{"compound": "SrCa3Au", "space_group": "Cm", "method": "DFT-r2SCAN", "μ_0M_s [T]": 0.012, "spin polarization ratio at the Fermi level [%]": 9}
{"compound": "NbWSi4", "space_group": "C2/m", "method": "DFT-r2SCAN", "unscreened Drude plasma energy [eV]": 4.25, "minimum unscreened plasma energy over polarizations [eV]": 3.22, "lowest plasmon energy [eV]": 21.12, "solar absorptance of an opaque sample [%]": 53, "daylight transmittance of a 10 nm film [%]": 19, "width of the energy range where the principal components of Re ε differ in sign [eV]": 0.00}
{"compound": "ScMoGe", "space_group": "P4/nmm", "method": "DFT-r2SCAN", "3d orbital population per Sc atom (occupied states)": 1.9, "mean energy of the filled scandium 3d states measured from the Fermi level [eV]": -1.60, "4d orbital population per Mo atom (occupied states)": 5.3, "mean energy of the filled molybdenum 4d states measured from the Fermi level [eV]": -2.74, "4s orbital population per Ge atom (occupied states)": 1.4, "mean energy of the filled germanium 4s states measured from the Fermi level [eV]": -9.25}
{"compound": "CsScF4", "space_group": "Pmmn", "method": "DFT-r2SCAN", "energy separation between the two highest valence bands [eV]": 0.00}
{"compound": "BaPdSn2", "space_group": "R-3m", "method": "DFT-r2SCAN", "Bader partial charge averaged over Ba sites [e]": 1.24, "Bader partial charge averaged over Pd sites [e]": -0.83, "Bader partial charge averaged over Sn sites [e]": -0.20}
{"compound": "CuNiP2O7", "space_group": "P-1", "method": "r2SCAN+U", "E_f [eV/atom]": -2.02}
{"compound": "K2Bi2O5", "space_group": "P1", "method": "DFT-r2SCAN", "Bader partial charge averaged over K sites [e]": 0.86, "Bader partial charge averaged over Bi sites [e]": 2.12, "Bader partial charge averaged over O sites [e]": -1.19}
{"compound": "PtSi64", "space_group": "R-3m", "method": "DFT-r2SCAN", "atomic volume [Å³/atom]": 20.1}
{"compound": "Ti8C3N2", "space_group": "C2/m", "method": "DFT-r2SCAN", "theoretical VBM–CBM gap [eV]": 0.00}
{"compound": "Ca2PbCuF8", "space_group": "P-1", "method": "r2SCAN+U", "average Bader volume of Ca [Å3]": 11.8, "average Bader volume of Pb [Å3]": 19.9, "average Bader volume of Cu [Å3]": 10.6, "average Bader volume of F [Å3]": 14.4}
{"compound": "Ca2Cu4ZnSi3", "space_group": "P-4m2", "method": "DFT-r2SCAN", "unscreened Drude plasma energy [eV]": 5.63, "minimum unscreened plasma energy over polarizations [eV]": 5.46, "lowest plasmon energy [eV]": 14.66, "localized surface plasmon resonance quality factor −ε1/ε2 at 633 nm": 0.73, "solar absorptance of an opaque sample [%]": 34, "daylight transmittance of a 10 nm film [%]": 42}
{"compound": "CsLiRe2O8", "space_group": "P-3m1", "method": "DFT-r2SCAN", "hole effective mass mh* in the (001) plane [mₑ]": 3.8}
{"compound": "Rb2CuCl5", "space_group": "I4mm", "method": "r2SCAN+rVV10", "theoretical Eg^dir [eV]": 0.56}
{"compound": "SrPb2OsO6", "space_group": "P21/c", "method": "DFT-HSE06", "theoretical Eg^dir [eV]": 0.52}
{"compound": "C18H13NO4", "space_group": "P-1", "method": "r2SCAN+rVV10", "2p orbital population per N atom (occupied states)": 3.3, "barycentre of the filled part of the N 2p band referenced to the valence band edge Ev [eV]": -6.62}
{"compound": "MoRh5Zn4", "space_group": "P4/mmm", "method": "DFT-r2SCAN", "Vzz at the Mo nucleus [×10²¹ V/m²]": 4.01, "ηQ(Mo)": 0.00, "magnitude of the Mo quadrupole coupling constant [MHz]": 2.14, "highest Mo NQR frequency [MHz]": 0.641}